yttrium silver selenide (YAgSe2) [P-42_1m], T/K = 300 by DFT-r2SCAN -> κL,a 1.6 W/mK, LTC along the b-axis 1.6 W/mK, phonon thermal conductivity parallel to c 1.5 W/mK